PBEsol gives HfZr3Mo2Si4 (Amm2) a cell volume per atom of 16.6 Å³/atom.